DFT results

With rev-vdW-DF2, we obtain for BBB(a) → B2(a) + B(a) on Al3Sc(111)-Al/Sc (remark: this method missed its lab check; the surface itself rearranges) an activation energy from the adsorbed reactant of 0.88 eV. Calculations on (CH3)3CN* → CH3C(CH2)(CH3)N* + H* on the Si-terminated Mo5Si3(110) surface with rev-vdW-DF2 (remark: this method missed its lab check; the barrier may be too low, as DFT didn't follow the whole path) yield an activation energy from the adsorbed reactant of 1.62 eV. Calculations on AlI3* → AlI2* + I* on the Al-terminated Al3Ta(110) surface with optB88-vdW//rev-vdW-DF2 (remark: the same calculation in rev-vdW-DF2 missed its lab check) yield an activation energy from the adsorbed reactant of 0.28 eV and a transition-state energy referenced to the vapor-phase reactant of -2.32 eV. With optB88-vdW//rev-vdW-DF2, we obtain for the reaction CH3OH* → CH3O* + H* on Si-terminated tetragonal WSi2(112) (remark: the same calculation in rev-vdW-DF2 missed its lab check) an activation energy from the adsorbed reactant of 0.42 eV and a transition-state energy referenced to the vapor-phase reactant of -0.30 eV. With RPBE//rev-vdW-DF2, we obtain for the reaction RuO(PhEt)* → RuO* + PhEt* on Ru(0001) (PhEt: ethylbenzene) (remark: DFT didn't follow the whole path; an earlier saddle may be higher) an activation energy from the adsorbed reactant of 1.55 eV. With rev-vdW-DF2, we obtain for the elementary step SiHN(CH3)2* + * → N(CH3)2* + SiH* on Mo(111) (remark: this method missed its lab check) an activation energy from the adsorbed reactant of 0.49 eV. With optB88-vdW//rev-vdW-DF2, we obtain for the reaction RhCp(CO)2* → RhCp(CO)* + CO* on Rh(111) precovered with 5.1 H per nm² (1.57 nm² cell) (remark: the same calculation in rev-vdW-DF2 missed its lab check on clean surfaces' barriers) an activation energy from the adsorbed reactant of 0.08 eV, a transition-state energy referenced to the vapor-phase reactant of -3.05 eV and a coverage-induced shift of the transition-state energy from its clean-surface value, both relative to the gas phase of 0.08 eV. With r²SCAN+rVV10//rev-vdW-DF2, we obtain for CH2N_ads → HCN_ads + H_ads on silicon-terminated TiSi2(111) with the C54 structure (remark: the same calculation in rev-vdW-DF2 missed its lab check) an activation energy from the adsorbed reactant of 0.61 eV. With r²SCAN+rVV10//rev-vdW-DF2, we obtain for the reaction SiH3Cl* → SiH2Cl* + H* on Si-terminated tetragonal MoSi2(112) precovered with 12.1 O per nm² (1.24 nm² cell) (remark: the same calculation in rev-vdW-DF2 missed its lab check on clean surfaces' barriers; the surface itself rearranges; the layer has a lower arrangement that the search missed; may include a further rebuilding of the surface) an activation energy from the adsorbed reactant of 1.55 eV and an activation barrier for the back reaction starting from separately adsorbed products of 1.89 eV. With RPBE//rev-vdW-DF2, we obtain for the elementary step OC(O)CC(O)CFO* + * → OC(O)CC(O)CO* + F* on Cu(111) (remark: a lower path, on which other bonds change too, may exist) an activation energy from the adsorbed reactant of 1.40 eV. Calculations on SiF2I2(a) → SiFI2(a) + F(a) on CoSi(100)-Co/Si with r²SCAN+rVV10//rev-vdW-DF2 (remark: the same calculation in rev-vdW-DF2 missed its lab check; only an estimate, as no saddle converged; the slab's lower magnetic state isn't used) yield an activation energy from the adsorbed reactant of 0.90 eV and a transition-state energy referenced to the vapor-phase reactant of -0.50 eV. Calculations on the reaction Ru(Me-amd)2* → Ru(Me-amd)* + Me-amd* on Al-terminated RuAl(100) (Me-amd: N,N'-dimethylacetamidinate) with RPBE//rev-vdW-DF2 (remark: the saddle has no imaginary mode on a rigid slab; the saddle is mainly another motion than the bond's breaking) yield an activation energy from the adsorbed reactant of 0.92 eV.